compound  space group  system  theory  ¹⁴N Fermi contact hyperfine constant [MHz]  ¹⁴N dipolar HFCC A_dip (A∥ = A_iso + 2A_dip) [MHz]  quadrupolar coupling constant C_Q for nitrogen-14 [MHz]  integrated spin magnetization in the atom's Voronoi volume [electrons]
β-silicon nitride  No. 176  Mn_Si defect, charge 0, spin 3/2, about Cs symmetry, nucleus: N with 2 Si at 1.72 Å and 1 Mn at 1.83 Å, 1.83 Å from the atom with the most spin  DD-PBE0 on HSE06 geometries  -4.56  2.02  -2.76  -0.001